DFT results

Q: What does PET-OMAD-S+D3(BJ) (machine-learned potential) give for In₃Se₂S (#8)?
A: The minimum optical phonon frequency ω_min at the Γ point (imaginary modes negative) is 41.87 1/cm.

Task: estimate the r2SCAN result for a neutral C vacancy in Al2CO (P-6m2) (32-atom cell) (remark: doubtful: the moment doesn't fit the electron count, so bands are partly filled on this k-mesh).
Answer: total spin magnetic moment of the cell 1.125 Bohr magnetons and maximum site-projected spin moment 0.091 Bohr magnetons

Q: What does PBEsol give for NbSiC₂ (#156)?
A: The mean density of states in a window of roughly ±0.4 eV centred on E_F is 0.291 states/eV per atom.

Q: What does PBE give for the (110) surface of Li3In (Fm-3m) (4.7 Å film)?
A: The nearest-neighbor distance averaged over all atoms is 2.869 Å, the extent of the slab's atomic coordinates along the surface normal is 3.148 Å and the minimum atomic pair distance r_min is 2.861 Å.